DFT results

tetragonal BaSrZrSnO₆ in No. 82 | MACE-MPA-0 (machine-learned potential) | highest zone-centre vibration of the computed cell: 715.5 cm⁻¹ | energy of mixing from Sr2ZrSnO6 and Ba2ZrSnO6 in the I4/m structure: 9.380 meV/atom